DFT results

Cd3ZnSTeSe2 (space group Amm2) by hybrid DFT (HSE06) → average electron effective mass 0.12 m0
PtZrS3Te (space group P3m1, No. 156), neutral S on the Te site (STe), supercell size: 24 atoms, reference: pure elements by optB86b-vdW (remark: doubtful: it includes the strain energy of another functional's geometry) → defect formation energy -0.54 eV